Calculated properties

1. LaP2(110) surface (#9), outermost layer a half-occupied layer of P, subsurface 2 P, from the bulk band edges: r2SCAN electron affinity 4.1 eV
2. Sr2BN2F(001) surface (#62), outermost layer Sr, subsurface N, from the bulk band edges: r2SCAN ionization potential (IP) 4.4 eV